## Nb₂O₅ (niobia) in No. 62
SCAN results
calculated Eg: 3.26 eV
observed: Nb2O5 (phase not stated): band gap = 3.48 eV

## CoBiO3 in Pm-3m
DFT (PBEsol) results
net magnetic moment μ: 0.32 μB/atom

## Al₄InAs₄Sb in No. 119
rev-vdW-DF2 results
calculated Eg (direct): 0.906 eV

## MgMnCoPt in F-43m
HSE06 hybrid DFT results
V/N: 15.3 A^3/atom